DFT results

compound & theory & result \\
\hline
Li(100) on top of Ti$_{3}$AlC(100) & r2SCAN+rVV10 & ideal work of separation (W$_{sep}$) 1.72 J/m2; minimum atom–atom distance between film and substrate 1.98 Å; Φ(Li) − Φ(Ti$_{3}$AlC) -1.37 eV \\
P-421c Pd4Se(100) on Fd-3m Si(110), fit 2 & r2SCAN+rVV10 & minimum atom–atom distance between film and substrate 2.31 Å; interface dipole Δ -0.134 eV \\